We ran HSE on a defect pair of C replacing O and interstitial F in quartz (SiO$_{2}$) (P3$_{2}$21) (lowest-energy structure taken separately for each charge) (remark: the supercell may bias an open shell's anisotropy; not checked against measurements) and found that its ε(0/-1) − E$_{VBM}$ at ΔV/V = -1.5% (hydrostatic) is 5.578 eV, its ε(0/-1) − E$_{VBM}$ at ΔV/V = +1.5% (hydrostatic) is 5.569 eV, its Fermi level above E$_{V}$ at which the stable charge state changes between 0 and -1, with -2% biaxial strain in the (001) plane is 5.606 eV, its Fermi level above E$_{V}$ at which the stable charge state changes between 0 and -1, with +2% biaxial strain in the (001) plane is 5.533 eV, its thermodynamic transition level (0/-1) relative to the valence band maximum, uniaxial stress along [100] giving -1% strain, energetically preferred orientation is 5.581 eV and its thermodynamic transition level (0/-1) relative to the valence band maximum, uniaxial stress along [100] giving +1% strain, energetically preferred orientation is 5.557 eV.
We ran r²SCAN+rVV10 on Sc:Hf$_{0.5}$Zr$_{0.5}$O$_{2}$ in the antipolar Pbca phase, 6.25 cation% Sc, with compensating V_O on 1.56% of O sites (epitaxially strained to the (001) plane of the polar phase at 0% biaxial strain, in its own lowest-energy orientation, single Hf$_{15}$Zr$_{15}$Sc$_{2}$O$_{63}$ SQS) and found that its average volume per cation is 33.16 Å3 and its σ$_{in}$-plane, mean (+ tensile, − compressive) is -1.1 GPa.
We ran HSE06-D3(BJ) on r²SCAN+rVV10 geometries on one Ne atom on free-standing monolayer 1H-MoS2 with O in place of one S of the upper face (remark: r2SCAN+rVV10 missed its lab check on the few such cases measured; bonds of the sheet break open; new bonds form within the sheet; assumes that the spin changes freely; partly strain, at r2SCAN+rVV10's lattice constant) and found that its barrier to pass through the sheet from its physisorption well on the upper side is 8.35 eV.
When a Cl atom (in Cl2Ti; bonded to Ti, and to Mo of the surface; one of 2 alike) of reacted TiCl4 (split into Cl2Ti (on Mo) and 2 × Cl (on Mo)) on bare Mo(110) (coverage 0.89 per nm²) is calculated with RPBE ΔSCF on r²SCAN+rVV10 geometries (remark: not checked against measurements; other products may be lower), the Cl 2p3/2 core-level shift (CLS) from Cl bound to Ti in gas-phase TiCl$_{4}$ after conversion to the vacuum scale by adding the adsorbate-free surface's work function is -2.47 eV.
When an ordered monolayer of the alcohol C18H38O (R-OH → RO* + H*, R = octadecyl, H* on a surface anion) on unmodified HfO$_{2}$($\bar{1}$11) in the monoclinic phase (2.29 molecules/nm², 1 per cell) is calculated with optB88-vdW on rev-vdW-DF2 geometries (remark: not checked against measurements), the energy of reaction per attached molecule starting from the unfunctionalised substrate and the gas (negative if downhill) is -3.65 eV.
We ran RPBE on rescaled r²SCAN geometries on a freestanding 3.13 nm (100) film of RhAl intermetallic (Pm$\bar{3}$m) (21 atomic planes thick, aluminum outermost on each side) (remark: this method missed its lab check on elements' work functions) and found that its Φ is 3.89 eV.
When the gas-phase dissociative ionization e⁻ + Zn(OMe) → Zn + OCH3⁺ (rearranged) + 2 e⁻ is calculated with CCSD(T)//ωB97X-D3(BJ) (remark: not checked against measurements), the E$_{th}$ (thermochemical, 0 K) is 8.39 eV.
When the reaction AsH3(g) → AsH2* + H* (dissociative adsorption) at the two atoms of one dimer (bare Ge and bare Ge) on clean Ge(001)-2×1 with +1.5% in-plane biaxial strain (2.64 nm² surface cell) is calculated with transition-state theory on RPBE//r²SCAN+rVV10 (remark: r2SCAN+rVV10 missed its lab check on barriers), the log10(rate/s⁻¹) per free site from the gas at 1 Torr, 300 °C is -2.2, the log10(rate/s⁻¹) per free site from the gas at 1 Torr, 400 °C is -1.5 and the log10(rate/s⁻¹) per free site from the gas at 1 Torr, 500 °C is -1.0.
When the gas-phase reaction WCl$_{5}$(C$_{2}$H$_{4}$)⁻ → WCl$_{4}$(C$_{2}$H$_{4}$) + Cl⁻ is calculated with ωB97M-V//ωB97X-D3(BJ) (remark: not checked against measurements; a ground state's spin is unsure), the dissociation energy D_0 is 2.60 eV.
We ran HISS on O vacancy in the vicinity of the a-InGaZnO$_{4}$/a-SiO$_{2}$ interface (model no. 2) (2-coordinated site (all Si) in a-SiO$_{2}$, 3.0 Å away from interface 2, E$_{F}$ at the top of the a-InGaZnO$_{4}$ valence band, μ set by molecular O$_{2}$) (remark: one site in one model; not checked against measurements) and found that its formation energy of the +2 charge state is -0.88 eV and its formation energy of the +1 charge state is 3.28 eV.
When iPrOH adsorbed on bare AlN(10-10) (non-dissociative adsorption, θ = 1.08 nm⁻²) is calculated with r²SCAN+rVV10 (remark: at best metastable, as a reacted form is lower in r2SCAN+rVV10), the E$_{def}$,surf is 0.13 eV, the E$_{def}$(adsorbate) is 0.11 eV, the interaction energy (E$_{int}$) of the distorted fragments, adsorbate and surface is -2.03 eV and the dispersion component of the adsorption energy from the nonlocal correlation functional is -0.27 eV.
We ran r²SCAN on a defect pair of a W vacancy and interstitial H in 2H-WSe$_{2}$ (P6$_{3}$/mmc) (2H, expt. lattice, -1 charge state) (remark: such values missed their lab check, which had only other elements; the ground state's spin is unsure) and found that its initial-state E$_{B}$(defective) − E$_{B}$(pristine) for W 4f, averaged over 2 atoms 4.2 Å from the defect center is -0.12 eV, its Se 3d binding energy shift relative to defect-free bulk in the initial-state approximation (single atom 4.6 Å from the defect centre) is -0.28 eV, its W 4f binding energy shift relative to defect-free bulk in the initial-state approximation (single atom 4.8 Å from the defect centre) is -0.24 eV and its W 4f binding energy shift relative to defect-free bulk in the initial-state approximation (single atom 5.7 Å from the defect centre) is -0.29 eV.
We ran DD-r²SCAN on Ti on Zr's site in monoclinic ZrO2 (P21/c) (in its lowest form at each charge) (remark: the supercell may bias an open shell's anisotropy; not checked against measurements) and found that its biaxial strain coefficient of the formation energy ((001) plane, tensile strain positive) in charge state -1, Fermi energy at the valence-band maximum is 17 meV/% and its first derivative of the defect formation energy with respect to tensile strain, [100] uniaxial stress, q = -1, Fermi level pinned at the top of the valence band is -35 meV/%.
We ran rev-vdW-DF2 on AlFI adsorbed on Al-terminated Al3Ti(110) and found that its shortest Al–Ti bond length between adsorbate and surface is 2.59 Å, its nearest-neighbour distance from adsorbate Al to surface Al is 2.77 Å, its shortest F–Al bond length between adsorbate and surface is 1.95 Å, its r(Al–F) within the adsorbate is 1.84 Å and its r(Al–I) within the adsorbate is 2.55 Å.
We ran DD-RSH-CAM on interstitial As in B$_{4}$C (Cm) (remark: a lower state may be missing; the guest may have taken a host atom's site; this method missed its lab check) and found that its (3+/+) CTL above the VBM is 0.35 eV, its (3+/+) CTL below the CBM is 3.67 eV, its (+/-) CTL above the VBM is 1.90 eV and its (+/-) CTL below the CBM is 2.12 eV.
When MoCl3 adsorbed on Mo/N-terminated β-Mo2N(001) is calculated with r²SCAN+rVV10//rev-vdW-DF2 (remark: the same calculation in rev-vdW-DF2 missed its lab check; some starts fell apart, so it may be short-lived), the binding energy to the surface (negative if bound) is -5.34 eV and the reaction energy of formation from solid molybdenum, gaseous HCl and gaseous H$_{2}$ is -4.65 eV.
When CN adlayer on the Al-terminated θ-CuAl$_{2}$(001) surface (surface cell area 1.46 nm²) is calculated with r²SCAN+rVV10//rev-vdW-DF2 (remark: not checked against measurements; the surface itself rearranges; at best metastable in rev-vdW-DF2; may be far too high, as forms that rebuild the surface were set aside), the ΔE$_{f}$ per adsorbate at θ = 10.9 nm⁻² (ref. CH$_{4}$(g), NH$_{3}$(g), H$_{2}$(g)) is 2.86 eV and the ΔE$_{f}$ per adsorbate at θ = 12.3 nm⁻² (ref. CH$_{4}$(g), NH$_{3}$(g), H$_{2}$(g)) is 2.96 eV.
When wz-Al$_{0.67}$Sc$_{0.33}$N with a cation-site La concentration of 16.7% ((0001) film, -1% epitaxial strain, one Al$_{24}$Sc$_{16}$La$_{8}$N$_{48}$ SQS supercell, single-domain state) is calculated with r²SCAN+rVV10, the clamped-ion e33 is -0.65 C m⁻², the internal-relaxation part of the piezoelectric stress coefficient e33 is 2.54 C m⁻² and the clamped-ion elastic stiffness constant c33 is 334 GPa.
We ran ωB97M-V//PBE0-D3(BJ) on the gas-phase reaction SiH3N(CH3)2 → SiH2N(CH3)2 + H (remark: not checked against measurements) and found that its Δ$_{r}$H(298 K) is 374.4 kJ/mol.
When an F atom (bonded to 2 Zn of the surface) of reacted F2 (split into F (on Ga and Zn) and F (on Zn)) on clean a-InGaZnO$_{4}$ slab (adsorbed at an areal density of 0.86/nm²) is calculated with r²SCAN ΔSCF on r²SCAN+rVV10 geometries (remark: its lab check passed, but had no case like this; one small patch, and a learned potential made the glass; other products may be lower), the F 1s BE (vs. E$_{vac}$ of the adsorbate-free surface, one-point calibration to experiment) is 690.20 eV.
We ran HISS on near-interface V_O, monoclinic HfO$_{2}$(001) on amorphous SiO$_{2}$ (m-HfO$_{2}$, 3.5 Å from interface 2, 3×Hf coordination) (remark: one site in one model; shallow levels aren't counted; the defect moves or rebonds away from this site; a nearby site is lower; a lower state of another sort isn't counted) and found that its stable charge q for E$_{F}$ at the VBM of monoclinic HfO$_{2}$ is 2 e and its charge state of lowest formation energy, Fermi level at the CBM of monoclinic HfO$_{2}$ is -2 e.
We ran PBE0-D3(BJ)//ωB97X-D3(BJ) on the reaction SiCl$_{2}$(SH)(g) → SiCl(SH)(g) + Cl(g) (remark: not checked against measurements) and found that its dissociation energy at 0 K is 2.97 eV.
When Ti(CH3CH(CH3)O)(CH3C(CH3)O) adsorbed on Al-terminated γ-TiAl(110) is calculated with rev-vdW-DF2 (remark: this method missed its lab check), the E$_{f}$ (vs. Ti(s), CH$_{4}$(g), H$_{2}$O(g), H$_{2}$(g)) is 1.20 eV.
We ran GGA-PBEsol on randomly distributed C interstitials in Ti (P6$_{3}$/mmc) (6.2 defects per 100 lattice sites) and found that its closest C···C contact is 2.97 Å, its smallest separation between any carbon atom and its nearest titanium neighbour is 2.06 Å and its closest Ti···Ti contact is 2.76 Å.